According to r²SCAN, a suspended 0.61 nm diameter [111]-oriented nanowire of cubic hafnium(III) nitride (#225) (periodic Hf10N10 cell of 20 atoms, competing spin-polarized solution, site moments reaching 0.2 μ_B and adding up to 1.58 μ_B per cell) (remark: partly reconstructed from the ideal cut; magnetic here, unlike the bulk, perhaps spuriously) has a total energy per 20-atom cell referenced to the spin configuration whose moments reach 0.18 μB and add up to 0.79 μB of 0.076 eV.